Calculated properties

Calculations on Mg3V2O8 (space group R-3m) with r²SCAN shifted to the HSE06 gap yield a refractive index at long wavelengths of 1.98, an electronic permittivity of 3.91, a refractive index at 589 nm of 2.03, a birefringence at long wavelengths of 0.088, a birefringence at 589 nm of 0.096 and a Abbe number of 28.